Computed values

With HSE06, we obtain for mercury incorporated on the indium sublattice (next to 5 In and 6 Pd) in PdIn (C2/m, monoclinic) (1 out of 15) a density of states within about 0.4 eV of the Fermi level of 0.311 states/eV per atom. Calculations on hafnium incorporated on the scandium sublattice (12-fold site) in Sc₆ZnSb₂ (P6̄2m, hexagonal) (8.33% Hf substitution) with SG4 yield a density of states within about 0.4 eV of the Fermi level of 1.255 states/eV per atom. Calculations on neutral interstitial copper in AgCu₈Se₆ (R3̄, rhombohedral) (supercell of 30 atoms) with PBEsol yield a density of states within about 0.4 eV of the Fermi level of 0.446 states/eV per atom. Calculations on WCoNi (C2, monoclinic) with BEEF-vdW yield a density of states within about 0.4 eV of the Fermi level of 0.945 states/eV per atom.